NpOCl in R-3m; r²SCAN+rVV10; quadrupole coupling size (Cl): 2.05 MHz; highest NQR line (Cl): 1.04 MHz
HfTiCo2Ir2Zn2 in P-4m2; r2SCAN; quadrupole coupling size (Ti): 1.84 MHz; highest NQR line (Ti): 0.360 MHz; field gradient Vzz (Co): 0.61 ×10²¹ V/m²; field gradient's asymmetry (Co): 0.55; quadrupole coupling size (Co): 6.15 MHz; highest NQR line (Co): 1.28 MHz
rhombohedral NbPd12Cu6 in R-3; r2SCAN; quadrupole coupling size (Cu): 4.25 MHz; highest NQR line (Cu): 2.26 MHz
rhombohedral La6CoRh in R-3; r2SCAN; quadrupole coupling size (Co): 7.28 MHz; highest NQR line (Co): 1.56 MHz; field gradient Vzz (Rh): 0.96 ×10²¹ V/m²; field gradient's asymmetry (Rh): 0.00
tetragonal Ru2AlSn in P4/mmm; r2SCAN; quadrupole coupling size (Al): 1.20 MHz; highest NQR line (Al): 0.359 MHz; field gradient Vzz (Sn): -1.83 ×10²¹ V/m²; field gradient's asymmetry (Sn): 0.00
orthorhombic LiBF4·H2O in Pnna; r2SCAN; quadrupole coupling size (O): 9.01 MHz; highest NQR line (O): 2.46 MHz
trigonal CsLiRuF6 in P312; r2SCAN; quadrupole coupling size (Li): 0.010 MHz; highest NQR line (Li): 0.005 MHz; field gradient Vzz (Ru): -25.3 ×10²¹ V/m²; field gradient's asymmetry (Ru): 0.00; quadrupole coupling size (Ru): 282 MHz; highest NQR line (Ru): 84.5 MHz
tetragonal La2NbRh3As4 in P-4m2; r2SCAN; quadrupole coupling size (Nb): 21.0 MHz; highest NQR line (Nb): 3.50 MHz